Simulation summary

According to rev-vdW-DF2, Bi substituting for Te in Ga2TeSe in R3m (under -1.2% of biaxial strain in the (0001) plane (on the ordered crystal's own axes), 14.3% Bi) has a lattice constant a of 3.913 Å, a lattice constant c of 24.68 Å, a mean distance from the doped site to its 3 nearest neighbours of 2.697 Å and a change in volume per atom of -0.535 %.
At the PBEsol level, Li substituting for Zn in Zn4SnSiO8 in I-4 (1 in 8) shows a lattice constant a of 7.129 Å, a lattice constant c of 6.746 Å, a mean distance from the doped site to its 4 nearest neighbours of 1.960 Å and a change in volume per atom of -0.525 %.
At the r2SCAN level, 6H-carborundum in P6₃mc, No. 186 shows a lattice constant a of 3.079 Å and a lattice constant c of 15.11 Å. Experiment gives SiC (P63mc) a = 3.08, c = 15.12 Å (6H, 298 K).
At the PBEsol level, trigonal NiFeMn in P3m1, No. 156 shows a lattice constant a of 2.428 Å, a lattice constant c of 5.978 Å, a density of 9.220 g/cm³, a mean distance to the nearest neighbour of 2.368 Å and a shortest distance between two atoms of 2.339 Å.
According to r2SCAN, the point defect Sr_Ba in 2H-barium cobaltate (with 25% strontium) has a lattice constant a of 5.599 Å, a lattice constant c of 4.697 Å, a mean distance from the doped site to its 12 nearest neighbours of 2.864 Å and a change in volume per atom of -2.197 %.
At the PBE level, trigonal LaCaNaI₆ in P312, No. 149 shows a lattice constant a of 7.941 Å, a lattice constant c of 7.171 Å, a density of 4.085 g/cm³, a mean distance to the nearest neighbour of 3.189 Å and a shortest distance between two atoms of 3.183 Å.
According to r2SCAN, the point defect W_Ti in rhombohedral NbTiC₂ in R3̄m, No. 166 (1 in every 7 substituted) has a lattice constant a of 3.120 Å, a lattice constant c of 15.26 Å, a mean distance from the doped site to its 6 nearest neighbours of 2.183 Å and a change in volume per atom of -0.024 %.
At the r2SCAN level, InAlAs2 in R3m shows a lattice constant a of 4.163 Å and a lattice constant c of 20.43 Å.
At the PBEsol level, rutile hafnium(IV) oxide shows a lattice constant a of 4.825 Å, a lattice constant c of 3.213 Å, a density of 9.345 g/cm³, a mean distance to the nearest neighbour of 2.083 Å and a shortest distance between two atoms of 2.083 Å. In the lab, HfO2 (phase not stated) shows a density of 10.1 g/cm³.
According to PBEsol, Sb substituting for Si (site 1 of 4) in SnSi4Ge5 in Cm (1 in 12) (remark: doubtful) has a lattice constant a of 13.30 Å and a lattice constant c of 9.811 Å.
At the PBEsol level, Ga2Al4PAs5 in Cm shows a lattice constant a of 14.78 Å, a lattice constant b of 3.978 Å and a lattice constant c of 9.499 Å.
At the PBEsol level, the point defect Nb_W in rhombohedral WZrLi₂O₆ in R3, No. 146 (1 in every 4 substituted) shows a lattice constant a of 5.177 Å, a lattice constant c of 13.94 Å, a mean distance from the doped site to its 6 nearest neighbours of 1.984 Å and a change in volume per atom of 0.624 %.